Calculated properties

According to PBEsol+DMFT, a neutral Nb vacancy (site 1 of 2) in HfNb2VN4 (P3m1) (32-atom cell) has a largest lasting magnetic moment of any d shell in the paramagnetic regime of 0.212 μ_B and a maximum short-time (τ = 0) d-shell moment of 1.729 μ_B.
At the PBEsol+DMFT level, Ag2Co2Ru5Nb3 (Pm) shows a largest lasting magnetic moment of any d shell in the paramagnetic regime of 0.441 μ_B and a maximum short-time (τ = 0) d-shell moment of 1.732 μ_B.
At the PBEsol+DMFT level, a (010) slab of PdNb3 (around 9 Å thick, {110} surface in the parent cubic setting, substitutional Zr on the outermost Nb sites) shows a largest lasting magnetic moment of any d shell in the paramagnetic regime of 0.109 μ_B, a maximum short-time (τ = 0) d-shell moment of 1.750 μ_B and a quasiparticle mass renormalization of 1.042.
At the PBEsol+DMFT level, CuCo8 (I4/mmm) shows a largest lasting magnetic moment of any d shell in the paramagnetic regime of 0.910 μ_B, a maximum short-time (τ = 0) d-shell moment of 1.658 μ_B and a quasiparticle mass renormalization of 2.550.
At the PBEsol+DMFT level, ordered MnAl0.5Ga0.5Ge (Imma) shows a largest lasting magnetic moment of any d shell in the paramagnetic regime of 2.157 μ_B and a maximum short-time (τ = 0) d-shell moment of 2.723 μ_B.
According to PBEsol+DMFT, In on the Pd site (InPd) in PdLa2BaO5 (P4/mbm) (sublattice concentration 1/4) has a largest lasting magnetic moment of any d shell in the paramagnetic regime of 0.755 μ_B and a maximum short-time (τ = 0) d-shell moment of 0.971 μ_B.
At the PBEsol+DMFT level, Al3RhNb2 (P63/mmc) shows a largest lasting magnetic moment of any d shell in the paramagnetic regime of 0.133 μ_B, a maximum short-time (τ = 0) d-shell moment of 1.750 μ_B and a quasiparticle mass renormalization of 1.104.
According to PBEsol+DMFT, ordered Mo0.5W0.5Ni4 (P2/m) has a largest lasting magnetic moment of any d shell in the paramagnetic regime of 0.342 μ_B, a maximum short-time (τ = 0) d-shell moment of 1.738 μ_B and a quasiparticle mass renormalization of 2.083.
At the PBEsol+DMFT level, MoBaSbO6 (P312) shows a largest lasting magnetic moment of any d shell in the paramagnetic regime of 0.689 μ_B and a maximum short-time (τ = 0) d-shell moment of 1.621 μ_B.
According to PBEsol+DMFT, FeY5Te4 (I4/m) has a largest lasting magnetic moment of any d shell in the paramagnetic regime of 0.282 μ_B, a maximum short-time (τ = 0) d-shell moment of 1.714 μ_B and a quasiparticle mass renormalization of 1.038.
According to PBEsol+DMFT, Fe8Mn (100) (I4/mmm) (t_film = 8.4 Å) has a largest lasting magnetic moment of any d shell in the paramagnetic regime of 2.589 μ_B and a maximum short-time (τ = 0) d-shell moment of 2.800 μ_B.
At the PBEsol+DMFT level, MnCo2Ge (Fm-3m) shows a largest lasting magnetic moment of any d shell in the paramagnetic regime of 3.400 μ_B and a maximum short-time (τ = 0) d-shell moment of 3.580 μ_B.
At the PBEsol+DMFT level, Ga on the Al site (GaAl) in AlPtFeHf (F-43m) (sublattice concentration 1/8) shows a largest lasting magnetic moment of any d shell in the paramagnetic regime of 1.272 μ_B and a maximum short-time (τ = 0) d-shell moment of 1.965 μ_B.
According to PBEsol+DMFT, Cu substituting for In in spinel CdIn2O4 (Fd-3m) (1 in 8) has a largest lasting magnetic moment of any d shell in the paramagnetic regime of 1.623 μ_B and a maximum short-time (τ = 0) d-shell moment of 1.704 μ_B.
At the PBEsol+DMFT level, FeTiSi (P-62m) shows a largest lasting magnetic moment of any d shell in the paramagnetic regime of 0.717 μ_B and a maximum short-time (τ = 0) d-shell moment of 1.812 μ_B.
At the PBEsol+DMFT level, Mg on the Ti site (MgTi) (next to 6 Pt, 4 Ti and 2 Zn) in ZnPt2Ti3 (Pmma) (sublattice concentration 1/12) shows a largest lasting magnetic moment of any d shell in the paramagnetic regime of 0.380 μ_B and a maximum short-time (τ = 0) d-shell moment of 1.693 μ_B.